rhombohedral BiAlO₃ (R3m, No. 160) / PW91 / effective mass of electrons: 0.33 mₑ